r²SCAN+rVV10 shifted to the HSE06 gap gives Br3 Er1 [C2/m, no. 12] (remark: 4f levels left out) an E_onset (direct absorption, α = 1/μm) of 5.32 eV, a computed absorption onset energy minus bandgap of 0.40 eV, an E_onset (direct absorption, α = 10/μm) of 5.54 eV, an α at 589 nm (direct transitions only) of 0.00 per μm and an ideal solar cell efficiency η (thickness L = 0.5 μm, direct absorption) of 0.0 %.
r²SCAN+rVV10 shifted to the HSE06 gap gives C11H14ClNOS [P2_1, no. 4] an E_onset (direct absorption, α = 1/μm) of 3.61 eV, a computed absorption onset energy minus bandgap of 0.11 eV, an E_onset (direct absorption, α = 10/μm) of 3.65 eV, an α at 589 nm (direct transitions only) of 0.00 per μm and an ideal solar cell efficiency η (thickness L = 0.5 μm, direct absorption) of 0.8 %.
r²SCAN shifted to the HSE06 gap predicts that Mo2 O8 Pm1 Rb1 [P-3m1, no. 164] (remark: 4f levels left out) has an E_onset (direct absorption, α = 1/μm) of 5.60 eV, a computed absorption onset energy minus bandgap of 0.06 eV, an E_onset (direct absorption, α = 10/μm) of 5.74 eV, an α at 589 nm (direct transitions only) of 0.00 per μm and an ideal solar cell efficiency η (thickness L = 0.5 μm, direct absorption) of 0.0 %.
r²SCAN+U shifted to the HSE06 gap gives Co1 F8 Ga1 Li2 [Cmmm, no. 65] an E_onset (direct absorption, α = 1/μm) of 4.88 eV, a computed absorption onset energy minus bandgap of 0.53 eV, an E_onset (direct absorption, α = 10/μm) of 5.11 eV, an α at 589 nm (direct transitions only) of 0.00 per μm and an ideal solar cell efficiency η (thickness L = 0.5 μm, direct absorption) of 0.0 %.
r²SCAN shifted to the HSE06 gap predicts that Fe1 S14 Si2 Y6 [P3, no. 143] has an E_onset (direct absorption, α = 1/μm) of 3.47 eV, a computed absorption onset energy minus bandgap of 0.67 eV, an E_onset (direct absorption, α = 10/μm) of 4.13 eV, an α at 589 nm (direct transitions only) of 0.00 per μm and an ideal solar cell efficiency η (thickness L = 0.5 μm, direct absorption) of 1.7 %.
r²SCAN+U shifted to the HSE06 gap gives Mn2 O13 P4 [C222_1, no. 20] an E_onset (direct absorption, α = 1/μm) of 3.44 eV, a computed absorption onset energy minus bandgap of 0.14 eV, an E_onset (direct absorption, α = 10/μm) of 3.99 eV, an α at 589 nm (direct transitions only) of 0.00 per μm and an ideal solar cell efficiency η (thickness L = 0.5 μm, direct absorption) of 1.5 %.
r²SCAN+U shifted to the HSE06 gap predicts that In1 Mn2 O6 Ta1 [R3, no. 146] has an E_onset (direct absorption, α = 1/μm) of 4.02 eV, a computed absorption onset energy minus bandgap of 0.30 eV, an E_onset (direct absorption, α = 10/μm) of 4.45 eV, an α at 589 nm (direct transitions only) of 0.00 per μm and an ideal solar cell efficiency η (thickness L = 0.5 μm, direct absorption) of 0.1 %.
r²SCAN shifted to the HSE06 gap predicts that Ge1 O14 Ti3 Y4 [R-3m, no. 166] has an E_onset (direct absorption, α = 1/μm) of 4.75 eV, a computed absorption onset energy minus bandgap of 0.26 eV, an E_onset (direct absorption, α = 10/μm) of 4.84 eV, an α at 589 nm (direct transitions only) of 0.00 per μm and an ideal solar cell efficiency η (thickness L = 0.5 μm, direct absorption) of 0.0 %.
r²SCAN+rVV10 shifted to the HSE06 gap predicts that C13H8N2O5 [P-1, no. 2] has an E_onset (direct absorption, α = 1/μm) of 3.79 eV, a computed absorption onset energy minus bandgap of 0.02 eV, an E_onset (direct absorption, α = 10/μm) of 4.26 eV, an α at 589 nm (direct transitions only) of 0.00 per μm and an ideal solar cell efficiency η (thickness L = 0.5 μm, direct absorption) of 0.3 %.
r²SCAN+rVV10 shifted to the HSE06 gap gives ordered CsBr0.25Cl0.75 [Cmmm, no. 65] an E_onset (direct absorption, α = 1/μm) of 5.97 eV, a computed absorption onset energy minus bandgap of 0.09 eV, an E_onset (direct absorption, α = 10/μm) of 6.47 eV, an α at 589 nm (direct transitions only) of 0.00 per μm and an ideal solar cell efficiency η (thickness L = 0.5 μm, direct absorption) of 0.0 %.
r²SCAN+rVV10 shifted to the HSE06 gap gives Ag1 Cs2 I3 [Pnma, no. 62] an E_onset (direct absorption, α = 1/μm) of 3.90 eV, a computed absorption onset energy minus bandgap of 0.07 eV, an E_onset (direct absorption, α = 10/μm) of 4.46 eV, an α at 589 nm (direct transitions only) of 0.00 per μm and an ideal solar cell efficiency η (thickness L = 0.5 μm, direct absorption) of 0.1 %.
r²SCAN+rVV10 shifted to the HSE06 gap gives Ca1 Cl6 Na1 Pu1 [P-31c, no. 163] an E_onset (direct absorption, α = 1/μm) of 5.82 eV, a computed absorption onset energy minus bandgap of 2.15 eV, an E_onset (direct absorption, α = 10/μm) of 6.13 eV, an α at 589 nm (direct transitions only) of 0.00 per μm and an ideal solar cell efficiency η (thickness L = 0.5 μm, direct absorption) of 0.1 %.
r²SCAN+U shifted to the HSE06 gap predicts that Ni1 O8 P2 Sr1 Zn1 [P-1, no. 2] has an E_onset (direct absorption, α = 1/μm) of 5.62 eV, a computed absorption onset energy minus bandgap of 0.13 eV, an E_onset (direct absorption, α = 10/μm) of 6.42 eV, an α at 589 nm (direct transitions only) of 0.00 per μm and an ideal solar cell efficiency η (thickness L = 0.5 μm, direct absorption) of 0.0 %.
r²SCAN+rVV10 shifted to the HSE06 gap gives Br6 Pa1 Tl2 [P2_1/c, no. 14] an E_onset (direct absorption, α = 1/μm) of 4.26 eV, a computed absorption onset energy minus bandgap of 1.03 eV, an E_onset (direct absorption, α = 10/μm) of 5.88 eV, an α at 589 nm (direct transitions only) of 0.00 per μm and an ideal solar cell efficiency η (thickness L = 0.5 μm, direct absorption) of 0.3 %.
r²SCAN+rVV10 shifted to the HSE06 gap gives Cl5 Li1 Na1 Sc1 [C2/c, no. 15] an E_onset (direct absorption, α = 1/μm) of 5.35 eV, a computed absorption onset energy minus bandgap of 0.09 eV, an E_onset (direct absorption, α = 10/μm) of 5.52 eV, an α at 589 nm (direct transitions only) of 0.00 per μm and an ideal solar cell efficiency η (thickness L = 0.5 μm, direct absorption) of 0.0 %.
r²SCAN+rVV10 shifted to the HSE06 gap gives C4H10Cl2CuN2O4 [C2/c, no. 15] an E_onset (direct absorption, α = 1/μm) of 3.83 eV, a computed absorption onset energy minus bandgap of 0.04 eV, an E_onset (direct absorption, α = 10/μm) of 5.65 eV, an α at 589 nm (direct transitions only) of 0.00 per μm and an ideal solar cell efficiency η (thickness L = 0.5 μm, direct absorption) of 0.2 %.